Task: estimate the DFT (r2SCAN) result for orthorhombic MnFe2Ge2 (Pmma, no. 51).
Answer: mean atomic volume 14.1 Å3/atom